Computed values

compound & space group & functional & V/N [Å³/atom] \\
\hline
W2RuNi2Si4 & P3m1 & PBEsol & 14.6 \\